DFT results

r2SCAN with a full core hole gives an O atom (neighbours Ga at 1.86 Å (which has 4 O), In at 2.09 Å (5 O), In at 2.21 Å (6 O)) in reduced-density amorphous InGaZnO4 (ρ = 4.75 g cm⁻³) (pristine, quenched model 8, 1 eV broadening, energies calibrated against the measured ZnO peak) (remark: not checked against measurements; a learned potential made the glass) an absolute height of the 1st of 2 peaks in the oxygen K-edge absorption spectrum of 0.86 Mb and an oxygen K-edge photoabsorption cross section at peak 2 of 2 of 0.93 Mb.

LAK with a full core hole on r2SCAN geometries predicts that an O atom (neighbours Zn at 1.92 Å (which has 4 O), Zn at 1.97 Å (4 O), Ga at 2.03 Å (5 O), In at 2.23 Å (6 O)) in amorphous In-Ga-Zn oxide (In:Ga:Zn = 1:3:6) (defect-free, quenched sample 5, 1 eV broadening, energy scale calibrated to ZnO's measured peak) (remark: not checked against measurements; a learned potential made the glass) has an absolute height of the 1st of 3 peaks in the oxygen K-edge absorption spectrum of 1.14 Mb, an oxygen K-edge photoabsorption cross section at peak 2 of 3 of 0.67 Mb and an O K-edge absorption cross section at the 3rd of 3 peaks of 0.50 Mb.